Calculated properties

Formula & Symmetry & Case & Functional & Remark & Result \\
\hline
HfC & Fm-3m & dissolved Sn, rich limits set by the pure elements or spontaneous vacancies, ignoring other compounds & r²SCAN & this method missed its lab check & equilibrium E$_a$ for C-vacancy-assisted diffusion from the ground-state site, Hf-rich 3.78 eV; equilibrium E$_a$ for C-vacancy-assisted diffusion from the ground-state site, C-rich 8.11 eV \\
hexagonal molybdenum monocarbide & #187 & Ge in solid solution, Δμ$_i$ ≤ 0 and vacancy E$_f$ ≥ 0 as the only bounds on the rich limits, no limits from other compounds & RPBE on r2SCAN geometries & the same calculation in r2SCAN missed its lab check & equilibrium E$_a$ for C-vacancy-assisted diffusion from the ground-state site, Mo-rich 3.88 eV; equilibrium E$_a$ for C-vacancy-assisted diffusion from the ground-state site, C-rich 4.25 eV \\
cubic titanium carbide & #225 & Sn in solid solution, Δμ$_i$ ≤ 0 and vacancy E$_f$ ≥ 0 as the only bounds on the rich limits, no limits from other compounds & r²SCAN & this method missed its lab check & equilibrium E$_a$ for C-vacancy-assisted diffusion from the ground-state site, Ti-rich 3.62 eV; equilibrium E$_a$ for C-vacancy-assisted diffusion from the ground-state site, C-rich 6.02 eV \\
hexagonal tungsten carbide & #187 & Rh in solid solution, Δμ$_i$ ≤ 0 and vacancy E$_f$ ≥ 0 as the only bounds on the rich limits, no limits from other compounds & optB86b-vdW on r2SCAN geometries & the same calculation in r2SCAN missed its lab check; this route is in doubt & equilibrium E$_a$ for C-vacancy-assisted diffusion from the ground-state site, W-rich 9.41 eV; equilibrium E$_a$ for C-vacancy-assisted diffusion from the ground-state site, C-rich 10.89 eV \\